Simulation summary

1. one fluorine atom introduced into the amorphous Ta₃₆Si₁₄N₅₀ structure, mean over cells, no tunneling: r2SCAN + harmonic transition-state theory (remark: not checked against measurements; a cell of the glass isn't fully settled; the settled glass's own saddles weren't calculated, which makes the barrier unsure; a most stable site has a host atom moved to another place, and a lower one may have been missed; for H in metallic glasses such barriers are mostly above the measured ones; a learned potential made the glass; may be off by several orders of magnitude) decimal logarithm of diffusivity D in m²·s⁻¹ at T = 25 °C -53.5, decimal logarithm of diffusivity D in m²·s⁻¹ at T = 100 °C -44.1, decimal logarithm of diffusivity D in m²·s⁻¹ at T = 400 °C -27.5
2. TiSi2 (Cmcm), N migration by the interstitial mechanism, in the fastest direction, along [001]: RPBE + harmonic transition-state theory on rescaled r2SCAN geometries and vibrations (remark: not checked against measurements; an unconverged hop may be higher) base-10 logarithm of the diffusivity D (m²/s) at 100 °C -19.5, base-10 logarithm of the diffusivity D (m²/s) at 400 °C -13.4, base-10 logarithm of the diffusivity D (m²/s) at 800 °C -10.6, Arrhenius activation energy Ea of diffusion at 400 °C 1.01 eV, log₁₀[D₀/(m² s⁻¹)] at 400 °C -5.8
3. Ta₂C (tantalum hemicarbide) (P-3m1), Fᵢ migration, in the slowest direction, along [001]: r2SCAN+rVV10 + harmonic transition-state theory on rescaled r2SCAN geometries and vibrations (remark: not checked against measurements; one saddle of the network is mostly a move of host atoms, with an assumed prefactor) base-10 logarithm of the diffusivity D (m²/s) at 100 °C -76.9, base-10 logarithm of the diffusivity D (m²/s) at 400 °C -44.9, base-10 logarithm of the diffusivity D (m²/s) at 800 °C -30.1, Arrhenius activation energy Ea of diffusion at 400 °C 5.32 eV, log₁₀[D₀/(m² s⁻¹)] at 400 °C -5.1
4. one carbon atom introduced into the amorphous W₃₆Si₁₄N₅₀ structure, mean over cells, no tunneling: PBEsol + harmonic transition-state theory on rescaled r2SCAN geometries and vibrations (remark: not checked against measurements; a cell of the glass isn't fully settled; the settled glass's own saddles weren't calculated, which makes the barrier unsure; a most stable site has a host atom moved to another place, and a lower one may have been missed; the glass itself settled at a site, which makes this unsure; the glass itself settled at a saddle, which makes this unsure; leaves out a cell with no converged saddle; for H in metallic glasses such barriers are mostly above the measured ones; a learned potential made the glass; may be off by several orders of magnitude) decimal logarithm of diffusivity D in m²·s⁻¹ at T = 25 °C -60.3, decimal logarithm of diffusivity D in m²·s⁻¹ at T = 100 °C -49.5, decimal logarithm of diffusivity D in m²·s⁻¹ at T = 400 °C -30.4
5. one chlorine atom introduced into the amorphous W₂N structure, mean over cells, no tunneling: RPBE + harmonic transition-state theory on rescaled r2SCAN geometries and vibrations (remark: not checked against measurements; the glass itself settled at a site, which makes this unsure; a cell of the glass isn't fully settled; the settled glass's own saddles weren't calculated, which makes the barrier unsure; a most stable site has a host atom moved to another place, and a lower one may have been missed; an unconverged hop may be higher; the glass itself settled at a saddle, which makes this unsure; leaves out a cell with no converged saddle; for H in metallic glasses such barriers are mostly above the measured ones; a learned potential made the glass; may be off by several orders of magnitude) decimal logarithm of diffusivity D in m²·s⁻¹ at T = 25 °C -68.5, decimal logarithm of diffusivity D in m²·s⁻¹ at T = 100 °C -56.2, decimal logarithm of diffusivity D in m²·s⁻¹ at T = 400 °C -34.3
6. one chlorine atom introduced into the amorphous W₄N structure, mean over cells, no tunneling: RPBE + harmonic transition-state theory on rescaled r2SCAN geometries and vibrations (remark: not checked against measurements; a most stable site has a host atom moved to another place, and a lower one may have been missed; an unconverged hop may be higher; mostly host atoms move at a saddle, so the prefactor is poor; for H in metallic glasses such barriers are mostly above the measured ones; a learned potential made the glass; may be off by several orders of magnitude) decimal logarithm of diffusivity D in m²·s⁻¹ at T = 25 °C -56.9, decimal logarithm of diffusivity D in m²·s⁻¹ at T = 100 °C -46.8, decimal logarithm of diffusivity D in m²·s⁻¹ at T = 400 °C -29.0
7. Ti₂AlC (P6₃/mmc), Fᵢ migration, in the slowest direction, along [001]: RPBE + harmonic transition-state theory on rescaled r2SCAN geometries and vibrations (remark: not checked against measurements; one saddle of the network is mostly a move of host atoms, with an assumed prefactor) base-10 logarithm of the diffusivity D (m²/s) at 100 °C -72.1, base-10 logarithm of the diffusivity D (m²/s) at 400 °C -42.3, base-10 logarithm of the diffusivity D (m²/s) at 800 °C -28.6, Arrhenius activation energy Ea of diffusion at 400 °C 4.94 eV, log₁₀[D₀/(m² s⁻¹)] at 400 °C -5.3
8. an extra H atom in amorphous Ti47N33O20, mean over cells, no tunneling: RPBE + harmonic transition-state theory on rescaled r2SCAN geometries and vibrations (remark: not checked against measurements; for H in metallic glasses such barriers are mostly above the measured ones; a learned potential made the glass; may be off by several orders of magnitude) decimal logarithm of diffusivity D in m²·s⁻¹ at T = 25 °C -33.1, decimal logarithm of diffusivity D in m²·s⁻¹ at T = 100 °C -27.7, decimal logarithm of diffusivity D in m²·s⁻¹ at T = 400 °C -18.1
9. CoSi (cobalt monosilicide) (P2₁3), Heᵢ migration: r2SCAN+rVV10 + harmonic transition-state theory on rescaled r2SCAN geometries and vibrations (remark: not checked against measurements; most of the impurity would be trapped at vacancies, so a measured diffusivity would be lower) base-10 logarithm of the diffusivity D (m²/s) at 100 °C -10.9, base-10 logarithm of the diffusivity D (m²/s) at 400 °C -9.2, base-10 logarithm of the diffusivity D (m²/s) at 800 °C -8.5, Arrhenius activation energy Ea of diffusion at 400 °C 0.27 eV, log₁₀[D₀/(m² s⁻¹)] at 400 °C -7.2